Simulation summary

Compound	Symmetry	Case	Method	Result
Au₃SnP₇	P2₁/m, no. 11	(001) surface, top layer 3 Au, then 3 P	r2SCAN	outer atoms move out from slab middle (Au) -0.42 Å
Mn₄Co₃	R3̄, no. 148	(32̄1̄2) surface, top layer Mn₄Co₃, then Mn₄Co₃	r2SCAN	outer atoms move out from slab middle (Co) 0.04 Å
C₄H₄CdN₄O₆	P2₁/c, no. 14	(100) surface, top layer a half layer of O, then N, O, O, O, H, H, a half layer of O and H	r²SCAN+rVV10	outer atoms move out from slab middle (O) -0.79 Å
Ba₃Au₂	R3̄, no. 148	(101̄1) surface, top layer BaAu, then Ba	r2SCAN	outer atoms move out from slab middle (Ba) -0.10 Å; outer atoms move out from slab middle (Au) -0.30 Å
W₂CoB₂	Immm, no. 71	(011) surface, top layer a half layer of Co, then WB	r2SCAN	outer atoms move out from slab middle (Co) -0.16 Å
Ba₂Sn₃O₈	C2/m, no. 12	(311̄) surface, top layer O, then O and Sn	r2SCAN	outer atoms move out from slab middle (O) -0.12 Å
ordered TiGe₀.₅Si₁.₅	Pmmn, no. 59	(100) surface, top layer Ti₂GeSi₃, then Ti₂GeSi₃	r2SCAN	outer atoms move out from slab middle (Ti) -0.12 Å; outer atoms move out from slab middle (Ge) 0.28 Å
Be2Sn2As3P	C2	(100) surface, ending in half a plane of As over BeSn	r2SCAN	outer atoms move out from slab middle (As) 0.02 Å
Gd₂ZnO₄	C2/m, no. 12	(001) surface, top layer O, then Gd	r2SCAN	outer atoms move out from slab middle (O) -0.08 Å
sodium tetrasulfide (NaS₂)	I4̄2d, no. 122	(110) surface, top layer S, then 2 S	r2SCAN	outer atoms move out from slab middle (S) 0.03 Å
BeGeAsP	Cc, no. 9	(010) surface, top layer GeAs, then BeP	r2SCAN	outer atoms move out from slab middle (Ge) -0.40 Å; outer atoms move out from slab middle (As) 0.11 Å
CsCl-type MgAu	-	(100) surface, top layer a half layer of Au, then Mg	r2SCAN	outer atoms move out from slab middle (Au) -0.12 Å
ZrPtZn₅	P4/mmm, no. 123	(112) surface, top layer 2 Zn, then ZrPtZn	r2SCAN	outer atoms move out from slab middle (Zn) 0.00 Å
Ba₂VS₄	P2₁/m, no. 11	(101̄) surface, top layer Ba, then S	r²SCAN+rVV10	outer atoms move out from slab middle (Ba) -0.12 Å
ordered In₀.₅Al₀.₅Bi	I4̄2d, no. 122	(001) surface, top layer a half layer of Bi, then InAl	r²SCAN+rVV10	outer atoms move out from slab middle (Bi) 0.06 Å
Mn2TiO6	P-31m	(10-11) surface, ending in O over O and Mn	r²SCAN+U	outer atoms move out from slab middle (O) -0.03 Å
A15 Ta₃Sb	-	(110) surface, top layer a half layer of Sb, then Ta	r2SCAN	outer atoms move out from slab middle (Sb) -0.02 Å
CePdIn₄	Cmcm, no. 63	(001) surface, top layer a half layer of In, then In and CePdIn	r2SCAN	outer atoms move out from slab middle (In) -0.36 Å
Pd₅InAs	P4/mmm, no. 123	(100) surface, top layer a half layer of Pd₂In, then Pd₃As	r2SCAN	outer atoms move out from slab middle (Pd) -0.14 Å; outer atoms move out from slab middle (In) -0.07 Å
Ca2V2O7	P-1	(100) surface, ending in O over O and O	r2SCAN	outer atoms move out from slab middle (O) -0.04 Å
RbBaMnO₄	Pnma, no. 62	(001) surface, top layer Ba, then 2 O	r²SCAN+U	outer atoms move out from slab middle (Ba) -0.25 Å
sodium bis(oxalato)borate (NaBC₄O₈)	Cmcm, no. 63	(101) surface, top layer a half layer of O, then a half layer of O, a half layer of C, a half layer of NaB, a half layer of C, a half layer of O, a half layer of O and 2 O	r2SCAN	outer atoms move out from slab middle (O) 0.04 Å
CaZn	Cmcm, no. 63	(010) surface, top layer Ca, then Zn	r2SCAN	outer atoms move out from slab middle (Ca) -0.09 Å
LaAu₃F₁₂	R3̄c, no. 167	(101̄1) surface, top layer F, then F and F	r2SCAN	outer atoms move out from slab middle (F) 0.07 Å